transition state for the gas-phase silylation reaction In(CH₃)₃ + SiH₄ → In(SiH₃)(CH₃)₂ + CH₄, reaction path with 2S+1 = 1
functional: ωB97X-D3(BJ)
H-C distance (forming bond): 1.56 Å
H-C Mayer bond order (forming bond): 0.35

product complex of the gas-phase silylation Ir(MeCp)(chd) + SiH4 → Ir(SiH3)(chd) + MeCpH, singlet; MeCpH: 1-methylcyclopentadiene, chd: 1,3-cyclohexadiene
functional: ωB97X-D3(BJ)
H-C distance (bond that the reaction forms): 1.10 Å
H-C Mayer bond order (bond that the reaction forms): 0.95

product complex of the gas-phase silylation Rh(EtCp)(CO)2 + SiH4 → Rh(SiH3)(CO)2 + EtCpH, singlet; EtCpH: 1-ethylcyclopentadiene
functional: ωB97X-D3(BJ)
H-C distance (bond that the reaction forms): 1.10 Å
H-C Mayer bond order (bond that the reaction forms): 0.95

transition state (TS) of Al(CH₃)₃(g) + SiH₃OH(g) → Al(OSiH₃)(CH₃)₂(g) + CH₄(g), singlet path; second reactant: a molecular model of a lone silanol, in its smallest model; surface modeled: silica
functional: ωB97X-D3(BJ)
H-C distance (forming bond): 1.54 Å
H-C Mayer bond order (forming bond): 0.34

entrance-channel complex of the gas-phase Ga(CH₃)₃ + N₂H₄ → Ga(NH₂NH)(CH₃)₂ + CH₄ protolysis, in the singlet electronic state
functional: ωB97X-D3(BJ)
H-C distance (bond that the reaction forms): 2.55 Å
H-C Mayer bond order (bond that the reaction forms): 0.03

transition state of the gas-phase protolysis Pt(MeCp)(CH3)3 + HCl → Pt(MeCp)(CH3)2Cl + CH4, spin multiplicity 1, reaction step 2/2
functional: ωB97X-D3(BJ)
H-C distance (bond that the reaction forms): 1.14 Å
H-C Mayer bond order (bond that the reaction forms): 0.75

the reactant complex of the gas-phase reaction Hf(MeCp)2(CH3)2 + HOSiH2OSiH2OH → Hf(OSiH2OSiH2OH)(MeCp)2(CH3) + CH4, singlet; second reactant: a molecular model of a pair of neighbouring silanols; surface modeled: silica
functional: ωB97X-D3(BJ)
H-C distance (bond that the reaction forms): 2.43 Å
H-C Mayer bond order (bond that the reaction forms): 0.05

product complex of the gas-phase protolysis RhCp(CO)2 + N2H4 → Rh(NH2NH)(CO)2 + CpH, in the singlet electronic state
functional: ωB97X-D3(BJ)
H-C distance (bond that the reaction forms): 1.11 Å
H-C Mayer bond order (bond that the reaction forms): 0.89